{"formula": "Ba2YScSe5", "sg": "Cmc21", "xc": "DFT (PBEsol)", "electron effective mass m* [m₀]": 0.47}
{"formula": "rhombohedral MgZn4SSe4", "sg": "R3m, rhombohedral", "xc": "DFT (PBE)", "electron effective mass m* [m₀]": 0.12}
{"formula": "cubic Ti-Pd-Pt-Sn compound Ti4PdPt3Sn4", "sg": "P-43m, cubic", "xc": "AM05", "electron effective mass m* [m₀]": 1.39}
{"formula": "Al5P3As2", "sg": "R3m", "xc": "DFT (PBE)", "electron effective mass m* [m₀]": 0.32}
{"formula": "triclinic Na4Zn2SnGeO8", "sg": "P-1, triclinic", "xc": "DFT-LDA", "electron effective mass m* [m₀]": 0.31}
{"formula": "3R-tungsten disulfide", "case": "2D sheet, 4-layer", "xc": "vdW-DF", "electron effective mass m* [m₀]": 0.34}
{"formula": "rhombohedral Pb4GeSeTe4", "sg": "R3m, rhombohedral", "xc": "DFT (PBEsol)", "remark": "doubtful", "electron effective mass m* [m₀]": 0.12}
{"formula": "alpha-quartz germanium dioxide", "xc": "WC", "electron effective mass m* [m₀]": 0.41}
{"formula": "orthorhombic HfZrVTiO8", "sg": "Cmm2, orthorhombic", "xc": "PBEsol+U", "remark": "doubtful", "electron effective mass m* [m₀]": 2.17}
{"formula": "monoclinic SnPtS2Se2", "sg": "P2/m, monoclinic", "xc": "rev-vdW-DF2", "remark": "doubtful: the gap is so narrow that the bands may be inverted", "electron effective mass m* [m₀]": 0.26}
{"formula": "TiSnGe4Si2O16", "sg": "Pmm2", "xc": "DFT (r2SCAN)", "electron effective mass m* [m₀]": 1.36}
{"formula": "thallium fluoride-I", "case": "2D sheet, layer count 1", "xc": "rev-vdW-DF2", "electron effective mass m* [m₀]": 0.38}
{"formula": "tetragonal Sc3InAlN5 (scandium indium aluminum nitride)", "sg": "I4mm, tetragonal", "xc": "DFT (PBEsol)", "remark": "doubtful: the gap is so narrow that the bands may be inverted", "electron effective mass m* [m₀]": 0.24}
{"formula": "In3Ga2Al3P8", "sg": "Cm", "xc": "DFT (PBEsol)", "remark": "doubtful", "electron effective mass m* [m₀]": 0.37}
{"formula": "tetragonal Li4Ti2SiGeO10", "sg": "P-4m2, tetragonal", "xc": "DFT (PBEsol)", "electron effective mass m* [m₀]": 2.14}
{"formula": "trigonal ScAl5N6 (scandium aluminum nitride)", "sg": "P31m, trigonal", "xc": "DFT-LDA", "electron effective mass m* [m₀]": 0.96}
{"formula": "rhombohedral TiRuO3 (titanium ruthenium oxide)", "sg": "R3c, rhombohedral", "xc": "r²SCAN+rVV10", "electron effective mass m* [m₀]": 1.42}
{"formula": "orthorhombic La2HfTiO7 (lanthanum hafnium titanium oxide)", "sg": "Imma, orthorhombic", "xc": "DFT (PBE)", "remark": "doubtful", "electron effective mass m* [m₀]": 1.63}
{"formula": "trigonal Pd3P2S8 (palladium thiophosphate)", "sg": "P-3m1, trigonal", "case": "2D sheet, 3-layer", "xc": "PBE+D3(BJ)", "electron effective mass m* [m₀]": 1.78}
{"formula": "monoclinic Na3SbO4 (sodium orthoantimonate)", "sg": "P2/c, monoclinic", "xc": "DFT (PBE)", "electron effective mass m* [m₀]": 0.38}
{"formula": "hexagonal B4P3N", "sg": "P6_3mc, hexagonal", "xc": "PBE+D3(BJ)", "electron effective mass m* [m₀]": 0.39}
{"formula": "rhombohedral InAlO3 (indium aluminum oxide)", "sg": "R3c, rhombohedral", "xc": "rev-vdW-DF2", "electron effective mass m* [m₀]": 0.29}
{"formula": "monoclinic ordered GaS0.25Se0.75", "sg": "Cm, monoclinic", "xc": "r²SCAN+D3(BJ)", "electron effective mass m* [m₀]": 0.22}
{"formula": "rhombohedral chromium(III) chloride", "sg": "R-3, rhombohedral", "xc": "r²SCAN+rVV10", "remark": "doubtful", "electron effective mass m* [m₀]": 2.66}
{"formula": "triclinic InGa5As2P4", "sg": "P1, triclinic", "xc": "PBE+D3", "electron effective mass m* [m₀]": 0.11}
{"formula": "MgCd2Zn3Se6", "sg": "P31m", "xc": "GLLB-SC", "electron effective mass m* [m₀]": 0.14}
{"formula": "triclinic Mg4Si3GeN8", "sg": "P1, triclinic", "xc": "mBJ", "electron effective mass m* [m₀]": 0.37}
{"formula": "In2GaAlO6", "sg": "Cm", "xc": "PBE+D3", "electron effective mass m* [m₀]": 0.22}
{"formula": "orthorhombic Li2GaInO4 (lithium gallium indium oxide)", "sg": "C222_1, orthorhombic", "xc": "mBJ", "electron effective mass m* [m₀]": 0.51}
{"formula": "triclinic Rb4B4Se5S7", "sg": "P1, triclinic", "xc": "DFT (PBEsol)", "remark": "doubtful", "electron effective mass m* [m₀]": 1.83}
{"formula": "W2Se3S", "sg": "Cm", "case": "sheet, 1 layer", "xc": "DFT-LDA", "electron effective mass m* [m₀]": 0.36}
{"formula": "orthorhombic Ge2PBr", "sg": "Pmn2_1, orthorhombic", "xc": "DFT (PBE)", "remark": "doubtful: the k-points may have missed a band edge, or a crossing of bands", "electron effective mass m* [m₀]": 0.28}